We ran RPBE on N in the core of the Σ13 (510)[001] STGB in FCC Cu (areal solute density 1.02 atoms/nm²) (remark: the same calculation in r2SCAN missed its lab check) and found that its lowest segregation energy E_seg,min with respect to the most stable solute site in bulk Cu (negative if bound) is -0.84 eV.